Formula, System, Theory, Remark, Result
TiN(001)/m-HfO2(010)/TiN(001) stack with 7.5 extra O atoms per nm², Hf atom (bonded to 7 O at 2.05 to 2.40 Å and 1 F at 2.69 Å; bonded to the added F; 3.2 Å into the monoclinic HfO2(010) from the electrode's outer plane) at interstitial F (0.6 Å outside the electrode's outer plane) in a stack, r²SCAN ΔSCF, atoms' shifts narrowly missed their lab check; one small model of the interface; includes a wider rearrangement of the stack; atoms move off their sites; the frozen core made Hf's shifts 21% too large in test molecules, defect-induced shift in the Hf 4f binding energy of the same atom 0.25 eV
monoclinic Ga2O3, "Hf–H complex (Hf_Ga–H_i), charge 0, on the Ga site with 6 O at 1.94 to 2.07 Å, atom: Hf with 1 H at 2.04 Å and 6 O at 2.04 to 2.26 Å, part of the defect", PBEsol ΔSCF on r²SCAN geometries, "such values missed their lab check, which had only other elements; the frozen core may make Hf's shifts 10 to 20% too large", Hf 4f core-level shift with respect to Hf_Ga in the +1 charge state -0.68 eV
monolayer WS2 capped with amorphous HfO2, Hf atom (bonded to 5 O at 2.00 to 2.29 Å and 1 Hf at 3.79 Å; 2.0 Å from the defect's centre; 5.5 Å into the amorphous HfO2 from the interface) at an O vacancy (charge 0; 4.2 Å into the amorphous HfO2 from the interface) in a stack, HSE06 ΔSCF on HSE06+D3(BJ) geometries, atoms' shifts narrowly missed their lab check; one small model of the interface; the frozen core made Hf's shifts 21% too large in test molecules, defect-induced shift in the Hf 4f binding energy of the same atom -0.51 eV
amorphous HfO2/amorphous SiO2 heterostructure, Hf atom (bonded to 1 H at 1.90 Å and 6 O at 1.98 to 2.50 Å; bonded to the added H; 3.5 Å into the amorphous HfO2 from the interface) at interstitial H (charge -1; 2.9 Å into the amorphous HfO2 from the interface) in a stack, r²SCAN ΔSCF on HSE06 geometries, atoms' shifts narrowly missed their lab check; one small model of the interface; includes a wider rearrangement of the stack; the frozen core made Hf's shifts 21% too large in test molecules, defect-induced shift in the Hf 4f binding energy of the same atom -0.46 eV
amorphous HfO2/amorphous In3GaZn2O8 heterostructure, Hf atom (bonded to 5 O at 2.00 to 2.19 Å and 1 N at 2.17 Å; bonded to the added N; 1.5 Å into the amorphous HfO2 from the interface) at N on O's site with added H (charge 0; 0.9 Å into the amorphous In3GaZn2O8 from the interface) in a stack, HSE06 ΔSCF, atoms' shifts narrowly missed their lab check; one small model of the interface; the frozen core made Hf's shifts 21% too large in test molecules, defect-induced shift in the Hf 4f binding energy of the same atom -0.05 eV
HfO2/SiO2/Si(001), Hf atom (bonded to 5 O at 1.96 to 2.18 Å; 0.7 Å into the amorphous SiO2 from the SiO2/HfO2 interface nearest the channel's upper face) in a stack, r²SCAN ΔSCF on HSE06 geometries, atoms' shifts narrowly missed their lab check; one small model of the interface; a final state kept from drawing electrons into an empty level; the frozen core made Hf's shifts 21% too large in test molecules; includes this model's interface dipole, ΔBE(Hf 4f) vs. the amorphous HfO2 interior mean 0.65 eV